First-principles data

- LaScCu3 (space group Cmcm): r2SCAN free-carrier plasma frequency 3.77 eV, RMS Fermi velocity 3.59 ×10⁵ m/s, ρ_0 × λ 13.5 ×10⁻¹⁶ Ω m², lowest plasma frequency ω_p 3.05 eV, largest principal plasma frequency 4.48 eV, resistivity scaling figure of merit ρλ for the best axis 9.89 ×10⁻¹⁶ Ω m²
- La2CuIn (space group P4/mmm): r2SCAN free-carrier plasma frequency 4.02 eV, RMS Fermi velocity 4.63 ×10⁵ m/s, ρ_0 × λ 16.5 ×10⁻¹⁶ Ω m², lowest plasma frequency ω_p 3.94 eV, largest principal plasma frequency 4.18 eV, resistivity scaling figure of merit ρλ for the best axis 16.2 ×10⁻¹⁶ Ω m²
- PtPd₂Mg₈ (space group C2/m, #12): r2SCAN free-carrier plasma frequency 5.92 eV, RMS Fermi velocity 8.77 ×10⁵ m/s, ρ_0 × λ 12.9 ×10⁻¹⁶ Ω m², lowest plasma frequency ω_p 5.18 eV, largest principal plasma frequency 6.31 eV, resistivity scaling figure of merit ρλ for the best axis 11.4 ×10⁻¹⁶ Ω m²
- TaPdAu4 (space group C2/m): r2SCAN free-carrier plasma frequency 3.94 eV, RMS Fermi velocity 4.44 ×10⁵ m/s, ρ_0 × λ 15.9 ×10⁻¹⁶ Ω m², lowest plasma frequency ω_p 3.55 eV, largest principal plasma frequency 4.41 eV, resistivity scaling figure of merit ρλ for the best axis 12.7 ×10⁻¹⁶ Ω m²
- Sc2GaB2 (space group Cmmm): r2SCAN free-carrier plasma frequency 4.07 eV, RMS Fermi velocity 5.61 ×10⁵ m/s, ρ_0 × λ 17.7 ×10⁻¹⁶ Ω m², lowest plasma frequency ω_p 3.34 eV, largest principal plasma frequency 5.07 eV, resistivity scaling figure of merit ρλ for the best axis 11.8 ×10⁻¹⁶ Ω m²
- IrNi₁₅Ge₄ (space group P4/mmm, #123): r2SCAN free-carrier plasma frequency 2.47 eV, RMS Fermi velocity 1.92 ×10⁵ m/s, ρ_0 × λ 18.5 ×10⁻¹⁶ Ω m², lowest plasma frequency ω_p 1.67 eV, largest principal plasma frequency 2.79 eV, resistivity scaling figure of merit ρλ for the best axis 14.9 ×10⁻¹⁶ Ω m²
- Sc12Pt6Bi (space group Im-3): r2SCAN free-carrier plasma frequency 1.61 eV, RMS Fermi velocity 2.17 ×10⁵ m/s, ρ_0 × λ 46.3 ×10⁻¹⁶ Ω m²
- LaMg2Pt4Al (space group R-3m): r2SCAN free-carrier plasma frequency 4.36 eV, RMS Fermi velocity 5.67 ×10⁵ m/s, ρ_0 × λ 16.4 ×10⁻¹⁶ Ω m², lowest plasma frequency ω_p 3.58 eV, largest principal plasma frequency 4.70 eV, resistivity scaling figure of merit ρλ for the best axis 14.4 ×10⁻¹⁶ Ω m²
- In₃Pt₄PdBa₂ (space group P-4m2, #115): r2SCAN free-carrier plasma frequency 3.51 eV, RMS Fermi velocity 4.95 ×10⁵ m/s, ρ_0 × λ 21.1 ×10⁻¹⁶ Ω m², lowest plasma frequency ω_p 2.18 eV, largest principal plasma frequency 4.01 eV, resistivity scaling figure of merit ρλ for the best axis 16.7 ×10⁻¹⁶ Ω m²
- Sn₅Au₃Ca₂ (space group Cmc2₁, #36): r2SCAN free-carrier plasma frequency 2.96 eV, RMS Fermi velocity 4.84 ×10⁵ m/s, ρ_0 × λ 29.0 ×10⁻¹⁶ Ω m², lowest plasma frequency ω_p 2.21 eV, largest principal plasma frequency 3.36 eV, resistivity scaling figure of merit ρλ for the best axis 23.2 ×10⁻¹⁶ Ω m²
- ordered SrIn₁.₅Ga₂.₅ (space group P-4m2, #115): r2SCAN free-carrier plasma frequency 4.24 eV, RMS Fermi velocity 8.20 ×10⁵ m/s, ρ_0 × λ 24.4 ×10⁻¹⁶ Ω m², lowest plasma frequency ω_p 2.08 eV, largest principal plasma frequency 4.98 eV, resistivity scaling figure of merit ρλ for the best axis 18.1 ×10⁻¹⁶ Ω m²
- Al₃ZnIr₄ (space group Pmmm, #47): r2SCAN free-carrier plasma frequency 5.51 eV, RMS Fermi velocity 10.6 ×10⁵ m/s, ρ_0 × λ 17.5 ×10⁻¹⁶ Ω m², lowest plasma frequency ω_p 5.26 eV, largest principal plasma frequency 5.72 eV, resistivity scaling figure of merit ρλ for the best axis 16.0 ×10⁻¹⁶ Ω m²
- Ru₃YSi₇ (space group R-3c, #167): r2SCAN free-carrier plasma frequency 2.09 eV, RMS Fermi velocity 2.34 ×10⁵ m/s, ρ_0 × λ 30.1 ×10⁻¹⁶ Ω m², lowest plasma frequency ω_p 2.06 eV, largest principal plasma frequency 2.10 eV, resistivity scaling figure of merit ρλ for the best axis 29.2 ×10⁻¹⁶ Ω m²
- RhCoBi₂O₆ (space group P2₁/c, #14): r²SCAN+U free-carrier plasma frequency 1.31 eV, RMS Fermi velocity 1.90 ×10⁵ m/s, ρ_0 × λ 58.2 ×10⁻¹⁶ Ω m², lowest plasma frequency ω_p 0.97 eV, largest principal plasma frequency 1.57 eV, resistivity scaling figure of merit ρλ for the best axis 41.7 ×10⁻¹⁶ Ω m²
- SnCuCa (space group Imm2, #44): r2SCAN free-carrier plasma frequency 3.11 eV, RMS Fermi velocity 4.96 ×10⁵ m/s, ρ_0 × λ 27.5 ×10⁻¹⁶ Ω m², lowest plasma frequency ω_p 2.30 eV, largest principal plasma frequency 4.05 eV, resistivity scaling figure of merit ρλ for the best axis 16.1 ×10⁻¹⁶ Ω m²
- Pt₅RhFe₂ (space group Pbam, #55): r2SCAN free-carrier plasma frequency 5.38 eV, RMS Fermi velocity 5.09 ×10⁵ m/s, ρ_0 × λ 9.96 ×10⁻¹⁶ Ω m², lowest plasma frequency ω_p 5.24 eV, largest principal plasma frequency 5.49 eV, resistivity scaling figure of merit ρλ for the best axis 9.33 ×10⁻¹⁶ Ω m²
- InCu₂Sc₂ (space group P4/mbm, #127): r2SCAN free-carrier plasma frequency 3.99 eV, RMS Fermi velocity 3.91 ×10⁵ m/s, ρ_0 × λ 13.1 ×10⁻¹⁶ Ω m², lowest plasma frequency ω_p 2.85 eV, largest principal plasma frequency 5.61 eV, resistivity scaling figure of merit ρλ for the best axis 7.17 ×10⁻¹⁶ Ω m²
- Pt₆LaCa₅ (space group Cmmm, #65): r2SCAN free-carrier plasma frequency 4.02 eV, RMS Fermi velocity 7.93 ×10⁵ m/s, ρ_0 × λ 26.1 ×10⁻¹⁶ Ω m², lowest plasma frequency ω_p 3.90 eV, largest principal plasma frequency 4.14 eV, resistivity scaling figure of merit ρλ for the best axis 24.0 ×10⁻¹⁶ Ω m²
- BaSr2Ca (space group Pmmm): r2SCAN free-carrier plasma frequency 1.63 eV, RMS Fermi velocity 2.83 ×10⁵ m/s, ρ_0 × λ 58.0 ×10⁻¹⁶ Ω m², lowest plasma frequency ω_p 1.56 eV, largest principal plasma frequency 1.72 eV, resistivity scaling figure of merit ρλ for the best axis 53.9 ×10⁻¹⁶ Ω m²
- Au2ZnAl2 (space group Pmmn): r2SCAN free-carrier plasma frequency 7.00 eV, RMS Fermi velocity 11.7 ×10⁵ m/s, ρ_0 × λ 12.1 ×10⁻¹⁶ Ω m², lowest plasma frequency ω_p 5.73 eV, largest principal plasma frequency 7.59 eV, resistivity scaling figure of merit ρλ for the best axis 10.4 ×10⁻¹⁶ Ω m²
- NiAsP (space group P2₁3, #198): r2SCAN free-carrier plasma frequency 1.55 eV, RMS Fermi velocity 3.11 ×10⁵ m/s, ρ_0 × λ 67.8 ×10⁻¹⁶ Ω m²
- La₂CaN₂ (space group Immm, #71): r2SCAN free-carrier plasma frequency 2.79 eV, RMS Fermi velocity 4.29 ×10⁵ m/s, ρ_0 × λ 28.3 ×10⁻¹⁶ Ω m², lowest plasma frequency ω_p 1.16 eV, largest principal plasma frequency 3.49 eV, resistivity scaling figure of merit ρλ for the best axis 19.0 ×10⁻¹⁶ Ω m²
- Pt₂YGe₂ (space group P4/nmm, #129): r2SCAN free-carrier plasma frequency 4.76 eV, RMS Fermi velocity 5.53 ×10⁵ m/s, ρ_0 × λ 12.8 ×10⁻¹⁶ Ω m², lowest plasma frequency ω_p 3.23 eV, largest principal plasma frequency 5.37 eV, resistivity scaling figure of merit ρλ for the best axis 10.2 ×10⁻¹⁶ Ω m²
- VMnPd14 (space group P4/mmm): r2SCAN free-carrier plasma frequency 4.27 eV, RMS Fermi velocity 3.22 ×10⁵ m/s, ρ_0 × λ 11.2 ×10⁻¹⁶ Ω m², lowest plasma frequency ω_p 3.79 eV, largest principal plasma frequency 4.50 eV, resistivity scaling figure of merit ρλ for the best axis 10.1 ×10⁻¹⁶ Ω m²